DFT results

CN$_2$Ta$_6$ (P312) | PET-MAD-S 1.6 (machine-learned potential) | Hill shear modulus: 122.6 GPa | Young's modulus (Voigt–Reuss–Hill average): 315.2 GPa | elastic stiffness constant C$_{11}$: 382.5 GPa | elastic stiffness constant C$_{12}$: 143.7 GPa | elastic stiffness constant C$_{13}$: 194.3 GPa | elastic stiffness constant C$_{33}$: 376.1 GPa
HfN$_7$Nb$_6$ (R$\bar{3}$m) | PET-OMat-S (machine-learned potential) | Hill shear modulus: 94.59 GPa | Young's modulus (Voigt–Reuss–Hill average): 253.8 GPa | elastic stiffness constant C$_{11}$: 386.0 GPa | elastic stiffness constant C$_{12}$: 191.2 GPa | elastic stiffness constant C$_{13}$: 227.8 GPa | elastic stiffness constant C$_{33}$: 338.0 GPa
Se$_2$Sn (P6$_3$mc), on the lattice of SnS2 | PBE+D3(BJ) | Hill shear modulus: 29.62 GPa | Young's modulus (Voigt–Reuss–Hill average): 77.45 GPa | elastic stiffness constant C$_{11}$: 137.9 GPa | elastic stiffness constant C$_{12}$: 57.33 GPa | elastic stiffness constant C$_{13}$: 41.09 GPa | elastic stiffness constant C$_{33}$: 78.70 GPa
PbS$_2$Zn (R$\bar{3}$m) | WC | Hill shear modulus: 32.65 GPa | Young's modulus (Voigt–Reuss–Hill average): 86.77 GPa | elastic stiffness constant C$_{11}$: 115.1 GPa | elastic stiffness constant C$_{12}$: 66.44 GPa | elastic stiffness constant C$_{13}$: 65.54 GPa | elastic stiffness constant C$_{33}$: 138.5 GPa
Ag$_3$Al$_4$Ti$_7$ (P4mm) | EAM (force field) | Hill shear modulus: 24.82 GPa | Young's modulus (Voigt–Reuss–Hill average): 67.69 GPa | elastic stiffness constant C$_{11}$: 152.7 GPa | elastic stiffness constant C$_{12}$: 49.06 GPa | elastic stiffness constant C$_{13}$: 67.88 GPa | elastic stiffness constant C$_{33}$: 88.16 GPa
GaAlS3 (Cm) | MACE-MPA-0 (machine-learned potential) | Hill shear modulus: 30.54 GPa | Young's modulus (Voigt–Reuss–Hill average): 80.07 GPa | Poisson's ratio from the Hill-averaged bulk and shear moduli: 0.311 | polycrystalline longitudinal elastic wave velocity v$_l$: 5.843 km/s | transverse sound velocity v$_t$ of the polycrystalline aggregate: 3.061 km/s | Θ$_D$ (elastic): 377.7 K
ordered AlP$_{0.75}$As$_{0.25}$ (Cm) | GFN1-xTB (tight binding) | Hill shear modulus: 35.76 GPa | Young's modulus (Voigt–Reuss–Hill average): 91.61 GPa
FeRuSe$_4$ (P2/m) | MACE-MPA-0 (machine-learned potential) | Hill shear modulus: 75.14 GPa | Young's modulus (Voigt–Reuss–Hill average): 184.9 GPa | Poisson's ratio from the Hill-averaged bulk and shear moduli: 0.230 | polycrystalline longitudinal elastic wave velocity v$_l$: 5.412 km/s | transverse sound velocity v$_t$ of the polycrystalline aggregate: 3.203 km/s | Θ$_D$ (elastic): 404.1 K
N$_7$Nb$_2$Ta$_2$V$_3$ (C2/m) | PET-OMAD-S (machine-learned potential) | Hill shear modulus: 104.6 GPa | Young's modulus (Voigt–Reuss–Hill average): 277.4 GPa | Poisson's ratio from the Hill-averaged bulk and shear moduli: 0.327 | polycrystalline longitudinal elastic wave velocity v$_l$: 6.457 km/s | transverse sound velocity v$_t$ of the polycrystalline aggregate: 3.278 km/s | Θ$_D$ (elastic): 512.3 K
C$_2$GaTa (P6$_3$mc) | PET-OMat-S (machine-learned potential) | Hill shear modulus: 59.39 GPa | Young's modulus (Voigt–Reuss–Hill average): 157.6 GPa | elastic stiffness constant C$_{11}$: 285.9 GPa | elastic stiffness constant C$_{12}$: 139.8 GPa | elastic stiffness constant C$_{13}$: 112.8 GPa | elastic stiffness constant C$_{33}$: 154.2 GPa
AlCoNiTi (P4mm) | PET-OMat-S (machine-learned potential) | Hill shear modulus: 58.12 GPa | Young's modulus (Voigt–Reuss–Hill average): 155.0 GPa | elastic stiffness constant C$_{11}$: 193.2 GPa | elastic stiffness constant C$_{12}$: 120.2 GPa | elastic stiffness constant C$_{13}$: 143.1 GPa | elastic stiffness constant C$_{33}$: 209.7 GPa
Co$_4$MoTa (F$\bar{4}$3m) | MACE-MPA-0 (machine-learned potential) | Hill shear modulus: 74.37 GPa | Young's modulus (Voigt–Reuss–Hill average): 200.3 GPa | elastic stiffness constant C$_{11}$: 313.4 GPa | elastic stiffness constant C$_{12}$: 170.7 GPa | elastic stiffness constant C$_{44}$: 76.46 GPa